DFT results

detailed balance with unit sticking on RPBE//rev-vdW-DF2 run on BH₂OH on the (321) surface of molybdenum (remark: the same calculation in rev-vdW-DF2 missed its lab check on binding energies) finished: log10 of the desorption rate constant in s⁻¹ (200 °C) = 3.9, log10 of the desorption rate constant in s⁻¹ (300 °C) = 6.3, log10 of the desorption rate constant in s⁻¹ (400 °C) = 7.9